amorphous In-Ga-O with In:Ga = 1:5, O atom (bonded to 3 Ga; 3.01 Å from the defect) at an O vacancy holding one H (charge +1; as H on metal; the missing O was bonded to 3 Ga; nearest metals Ga at 1.9 Å, Ga at 2.1 Å, Ga at 2.4 Å, Ga at 3.4 Å and Ga at 3.6 Å) | HSE06 on r2SCAN geometries (remark: such values missed their lab check; a learned potential made the glass; includes a lasting rearrangement of the glass) | ¹⁷O C_Q 3.20 MHz
amorphous In-Ga-O with In:Ga = 1:2, O atom (bonded to 1 In and 2 Ga; 2.83 Å from the defect) at an O vacancy holding one H (charge -1; as H on metal; the missing O was bonded to 2 In and 2 Ga; nearest metals In at 1.8 Å, Ga at 2.0 Å, In at 2.1 Å, Ga at 2.5 Å and Ga at 3.7 Å) | HSE06 on r2SCAN geometries (remark: such values missed their lab check; a learned potential made the glass; metals trap two of the electrons, and in HSE06 such forms are almost never as stable as charge +1) | ¹⁷O C_Q 5.07 MHz
amorphous In-Zn oxide (In:Zn = 1:5), O atom (bonded to 5 Zn; to 4 Zn without the defect; 3.28 Å from the defect) at interstitial H (charge -1; as a hydroxyl; nearest metals Zn at 2.4 Å, Zn at 2.4 Å, Zn at 2.7 Å, Zn at 2.7 Å and Zn at 3.0 Å) | LAK on r2SCAN geometries (remark: such values missed their lab check; a learned potential made the glass; it may ionize in a larger cell; metals trap two of the electrons, and in HSE06 such forms are almost never as stable as charge +1; includes a lasting rearrangement of the glass) | ¹⁷O C_Q -1.96 MHz
amorphous Ga-Zn-O with Ga:Zn = 1:5, O atom (bonded to 1 Ga and 2 Zn; 3.20 Å from the defect) at an O vacancy with one H 2.1 Å away (charge -1; as H on metal; the missing O was bonded to 1 Ga and 2 Zn; the metals nearest to the vacant site are Ga at 1.4 Å, Zn at 1.7 Å, Zn at 1.7 Å, Zn at 2.9 Å and Ga at 3.2 Å) | LAK on r2SCAN geometries (remark: such values missed their lab check; a learned potential made the glass; metals trap two of the electrons, and in HSE06 such forms are almost never as stable as charge +1) | ¹⁷O C_Q 4.80 MHz